Computed values

A neutral Ta vacancy (site 2 of 3) in Ta3Nb2TiC6 [P1] (24-atom cell, from the pure elements) was studied in PBEsol (remark: doubtful: it relaxed to a cell whose proportions differ from the given one's by over 8%), where its defect formation energy equals 5.3 eV.

A neutral vacancy on the sodium sublattice in NaHSe [#40] (supercell size: 24 atoms, reference: pure elements) was studied in r²SCAN, where its defect formation energy equals 3.7 eV.

Within HSE06, a neutral oxygen self-interstitial in VNbMo$_{2}$O$_{10}$ [#99] (supercell size: 28 atoms, reference: pure elements) (remark: doubtful: it includes the strain energy of another functional's geometry) is found to have a defect formation energy of -0.6 eV.

Neutral antisite lutetium on the silver sublattice in LuAg$_{4}$ [#12] (30-atom supercell, Ag-rich conditions) was studied in HSE06 (remark: doubtful: it includes the strain energy of another functional's geometry), where its defect formation energy equals 1.9 eV.